* cobalt disilicide (Fm-3m), F interstitial defect (F(i)), one host Co atom pushed out of its lattice position: DFT (r2SCAN) distance from the F defect atom to the nearest Co site of the perfect lattice 0.93 Å